DFT results

r2SCAN gives rutile SnO2 ((110) plane strained biaxially by -0.75%) a direction-averaged hole mass m_h (harmonic mean) of 1.412 mₑ, an energy difference ΔE with respect to the unstrained lattice of 2.674 meV/atom and a mean in-plane stress (negative in compression) of -4.281 GPa.
r2SCAN predicts that Zn5S4Se (No. 119) ((001) plane strained biaxially by -2.4%) has a direction-averaged hole mass m_h (harmonic mean) of 0.402 mₑ, an energy difference ΔE with respect to the unstrained lattice of 7.311 meV/atom and a mean in-plane stress (negative in compression) of -2.326 GPa.
LDA (VWN) gives AlBNAs (No. 187) ((0001) plane strained biaxially by +0.5%) (remark: doubtful) a direction-averaged hole mass m_h (harmonic mean) of 0.952 mₑ.
LDA gives WMo3O12 (No. 6) ((001) plane strained biaxially by +0.5%) a direction-averaged hole mass m_h (harmonic mean) of 1.726 mₑ.
GLLB-SC gives In3Al2GaP3As3 (No. 8) (uniaxially strained by -2% along [001]) a direction-averaged hole mass m_h (harmonic mean) of 0.280 mₑ.
WC predicts that K2CaH2Cl2 (No. 123) has a direction-averaged hole mass m_h (harmonic mean) of 1.728 mₑ.
PBEsol+D3(BJ) gives CdPTe3 (C2/m) (+1.2% biaxial strain in the (001) plane) (remark: doubtful: the gap is so narrow that the bands may be inverted) a direction-averaged hole mass m_h (harmonic mean) of 0.410 mₑ.
rev-vdW-DF2 predicts that PbZnO2 (No. 99) (remark: doubtful) has a direction-averaged hole mass m_h (harmonic mean) of 0.834 mₑ.
GLLB-SC predicts that Mg4CBr4 (No. 139) (at 3 GPa) (remark: doubtful) has a direction-averaged hole mass m_h (harmonic mean) of 0.701 mₑ.
PBE+D3(BJ) predicts that Cd3ZnSe4 (No. 156) (-2.25% biaxial (0001) strain at constant perpendicular cell length) has a direction-averaged hole mass m_h (harmonic mean) of 0.214 mₑ.
PBEsol gives cubic K3Bi (remark: doubtful: the gap is so narrow that the bands may be inverted) a direction-averaged hole mass m_h (harmonic mean) of 0.149 mₑ.
PBEsol predicts that BaPSe3 (No. 14) (remark: doubtful) has a direction-averaged hole mass m_h (harmonic mean) of 1.027 mₑ.
r2SCAN+D3(BJ)-ATM gives Ag2InGaO4 (No. 12) (remark: doubtful) a direction-averaged hole mass m_h (harmonic mean) of 0.798 mₑ.
vdW-DF-C09 predicts that Sc5Al3N8 (No. 6) has a direction-averaged hole mass m_h (harmonic mean) of 0.424 mₑ.
r2SCAN predicts that AuAlSSe (Cc) (on the lattice of AgAlSSe) has a direction-averaged hole mass m_h (harmonic mean) of 0.659 mₑ.
PBEsol predicts that InGaAlP3 (No. 156) has a direction-averaged hole mass m_h (harmonic mean) of 0.246 mₑ.